First-principles data

Compound, Space group, Method, Formation energy [eV per atom]
C4H10Cl2CuN2O4, C2/c, r2SCAN+rVV10, -0.66
In₂Pt₉Hf, P4/mmm, DFT (r2SCAN), -0.70